crystal & space group & case & method & remark & decohesion energy for complete rigid separation [J m⁻²] \\
\hline
elemental ruthenium & P6₃/mmc & cleavage along a (0001) plane doped with As at Ru sites, 3.95 As atoms/nm² (1 per 4 primitive surface cells), charge-neutral supercell, cleaved between atomic layers 2.13 Å apart & r²SCAN & r2SCAN probably overstates the clean faces' magnetism & 4.569 \\
copper & Fm3̄m & (111) cleavage through a layer of interstitial H, 2.01 H atoms/nm² (1 per 9 primitive surface cells), charge-neutral supercell, cleaved between atomic layers 2.06 Å apart & r²SCAN & - & 2.938 \\